r2SCAN gives the P$_\text{S}$ defect in CuIn$_2$AsS$_2$ (space group I-4m2) (sublattice concentration 1/10) a substitution energy E$_{sub}$ of 1.32 eV.

mBEEF predicts that the (001) surface of Ti6CN2 (space group P42/mnm) (13.7 Å film) has an electron work function of 3.06 eV.

MACE-MPA-0 (machine-learned potential) gives the V$_\text{O}^{×}$ defect (site 1 of 3) in Sr$_3$IrO$_6$ (space group P2$_1$/c) (40-atom supercell, referenced to the pure elements) (remark: not the ground state) a defect formation energy of 2.81 eV.

r2SCAN+D3(BJ) gives the W$_\text{Ti}$ defect in TiS$_3$ (space group P2$_1$/m) (sublattice concentration 1/8) a cell parameter a of 4.964 Å, a cell length b of 3.363 Å, a unit cell dimension c of 8.850 Å, an average bond length at the dopant site (8 nearest neighbors) of 2.496 Å and a relative variation of the volume per atom of -0.497 %.

MACE-MPA-0 (machine-learned potential) predicts that the Li$_\text{i}^{×}$ defect in Li$_4$Ba$_3$Bi$_4$ (space group C2/m) (33-atom supercell, referenced to the pure elements) has a defect formation energy of 0.16 eV.

PBEsol predicts that the Pd$_\text{i}^{×}$ defect in Ti$_4$PdS$_8$ (space group C2/m) (26-site supercell) has a N(E) within ~0.4 eV of E$_F$ of 0.385 states/eV per atom.

PET-MAD-S 1.6 (machine-learned potential) gives Mg4CuZn (space group I422) an elastic stiffness constant C$_{44}$ of 35.33 GPa and a ν$_{VRH}$ of 0.294.

HSE06 gives a (001) slab of Sc$_2$TaNbGe$_2$ (space group P-4m2) (7.4 Å thick film) (remark: doubtful: it includes the strain energy of another functional's geometry) a surface energy per unit area of 1.14 J m-2.

rVV10 gives HfNAt (space group Pmmn) (remark: without LO-TO splitting) a highest phonon wavenumber at q = 0 (without LO–TO splitting) of 632 cm^-1.

r2SCAN gives a (11-20) slab of CoAs$_2$O$_6$ (space group P-31m) (7.2 Å thick film) (remark: not the ground state) a surface energy per unit area of 1.36 J m-2.

MS-PBEl predicts that the Al$_\text{In}^{×}$ defect in InAlS$_2$ (space group Pnma) (32-site supercell) has a calculated largest E$_g$ near the Fermi energy of 0.915 eV and a calculated energy gap between occupied and unoccupied states of 0.915 eV.

r2SCAN gives the P$_\text{O}$ defect (site 2 of 3) in Ba$_2$WO$_3$F$_4$ (space group Cc) (sublattice concentration 1/12) a substitution energy E$_{sub}$ of 6.51 eV.

OFR2 gives the V$_\text{Ti}^{×}$ defect in TiRh$_4$Al$_5$ (space group P4/mmm) (40-atom supercell, referenced to the pure elements) (remark: doubtful: it includes the strain energy of another functional's geometry) a defect formation energy of 2.11 eV.

v2-sregTM gives Re substituting for Sn in Ruddlesden-Popper Ba2SnO4 (space group I4/mmm) (1 in 5) a net spin magnetization integrated over the cell of 3.015 Bohr magnetons.

HSE12 gives a (100) slab of TiRh$_5$Zn$_2$ (space group I4/mmm) (9.8 Å thick film) (remark: doubtful: it includes the strain energy of another functional's geometry) a surface energy per unit area of 2.25 J m-2.

SG4 gives a (100) slab of BaMgPtGe$_2$ (space group I-4m2) (6.6 Å thick film) a N(E) within ~0.2 eV of E$_F$ of 0.588 states/eV per atom.

LDA gives the N$_\text{i}^{×}$ defect in RhPtNiAl$_3$ (space group P4mm) (24-atom supercell, referenced to the pure elements) (remark: doubtful: it includes the strain energy of another functional's geometry) a defect formation energy of 0.21 eV.

r2SCAN+SOC predicts that Cd substituting for In in Sc6In2O (space group Fm-3m) (1 in 8) has a N(E) within ~0.4 eV of E$_F$ of 1.008 states/eV per atom.

vdW-DF-C09 gives the Ga$_\text{Pb}$ defect in CsKMgPb (space group Pm) (sublattice concentration 1/12) (remark: doubtful: it includes the strain energy of another functional's geometry) a substitution energy E$_{sub}$ of 0.91 eV.

HSE06 gives the Nb$_\text{Ta}^{×}$ defect in TiTa$_2$NbC$_4$ (space group P4/mmm) (32-atom supercell, referenced to the pure elements) (remark: doubtful: it includes the strain energy of another functional's geometry) a defect formation energy of 0.16 eV.

SevenNet-l3i5 (machine-learned potential) gives BaCa$_2$PSb (space group P4mm) a compression modulus of 21 GPa.

PBEsol predicts that a (001) slab of UBiTe (space group P4/nmm) (8.9 Å thick film) has a mean distance to the closest neighbouring atom of 3.153 Å, a slab thickness between the outermost nuclei of 6.678 Å and a smallest interatomic separation of 3.075 Å.

MACE-MPA-0 (machine-learned potential) predicts that CaCdOS (space group Pmm2) has a mean atomic volume of 18.6 Å³ per atom.

HSE06 predicts that In$_2$AlAs$_3$ (space group Pm) has a calculated largest E$_g$ near the Fermi energy of 1.058 eV and a calculated energy gap between occupied and unoccupied states of 1.058 eV.